Computed values

a-Si₃N₄ slab terminated by NH₂ (4.3 nm⁻²) and NH (4.3 nm⁻²), reaction SiMe3(NHSiMe3) → hmds* + H* (by N-H scission, opening one of the surface's Si-N bonds; SiMe3(NHSiMe3) = hexamethyldisilazane), surface cell area 1.16 nm²
functional: r²SCAN+rVV10
remark: one patch of a glass that a learned potential made; the saddle covers only part of the step; the slab has a lower form
H–N separation at the saddle point for the bond that forms: 1.01 Å
N–Si separation at the saddle point for the bond that forms: 2.71 Å
N–H separation at the saddle point for the bond that breaks: 2.38 Å
N–Si separation at the saddle point for the bond that breaks: 1.87 Å
lower limit of the transition-state imaginary frequency: 85 cm^-1

clean TiN(100) surface, reaction ethanedithiol → C2H5S2* + H* (by S-H scission, with the H going to the surface's N; ethanedithiol = 1,2-ethanedithiol), surface cell area 1.16 nm²
functional: r²SCAN+rVV10
H–N separation at the saddle point for the bond that forms: 1.51 Å
S–H separation at the saddle point for the bond that breaks: 1.53 Å
lower limit of the transition-state imaginary frequency: 700 cm^-1